{"compound": "RbLiHgS2", "space_group": "I-4m2, No. 119", "method": "a photovoltaic cell's simulation (drift-diffusion, with HSE06's gap and AMSET on r²SCAN's bands)", "optical-to-electrical conversion efficiency under 450 nm laser irradiation [%]": 49.5, "fill factor (FF) under a 450 nm laser [%]": 87, "short-circuit responsivity under a 450 nm laser [mA/W]": 347, "open-circuit voltage under 450 nm laser illumination [V]": 1.64}
{"compound": "Cd5SeS4", "space_group": "R3m", "method": "a photovoltaic cell's simulation (drift-diffusion, with HSE06's gap and AMSET on r²SCAN's bands)", "optical-to-electrical conversion efficiency under 450 nm laser irradiation [%]": 38.1, "fill factor (FF) under a 450 nm laser [%]": 85, "short-circuit responsivity under a 450 nm laser [mA/W]": 361, "open-circuit voltage under 450 nm laser illumination [V]": 1.25}
{"compound": "ZnGaAsS", "space_group": "R3m, No. 160", "method": "a photovoltaic cell's simulation (drift-diffusion, with HSE06's gap and AMSET on r²SCAN's bands)", "optical-to-electrical conversion efficiency under 450 nm laser irradiation [%]": 47.5, "fill factor (FF) under a 450 nm laser [%]": 88, "short-circuit responsivity under a 450 nm laser [mA/W]": 361, "open-circuit voltage under 450 nm laser illumination [V]": 1.50}
{"compound": "LiGe3SbTe5", "space_group": "R3m, No. 160", "method": "a photovoltaic cell's simulation (drift-diffusion, with HSE06's gap and AMSET on r²SCAN's bands)", "optical-to-electrical conversion efficiency under 450 nm laser irradiation [%]": 2.01, "fill factor (FF) under a 450 nm laser [%]": 44, "short-circuit responsivity under a 450 nm laser [mA/W]": 363, "open-circuit voltage under 450 nm laser illumination [V]": 0.13}
{"compound": "KSn3As3", "space_group": "Pnma", "method": "a photovoltaic cell's simulation (drift-diffusion, with HSE06's gap and AMSET on r²SCAN's bands)", "optical-to-electrical conversion efficiency under 450 nm laser irradiation [%]": 12.55, "fill factor (FF) under a 450 nm laser [%]": 72, "short-circuit responsivity under a 450 nm laser [mA/W]": 363, "open-circuit voltage under 450 nm laser illumination [V]": 0.48}
{"compound": "Zn5SeS4", "space_group": "P3m1, No. 156", "system": "light: 450, lifetime: 1, gap: G0W0, bands: semilocal", "method": "a photovoltaic cell's simulation (drift-diffusion, with G0W0's gap and AMSET on r²SCAN's bands)", "optical-to-electrical conversion efficiency under 450 nm laser irradiation [%]": 0.00}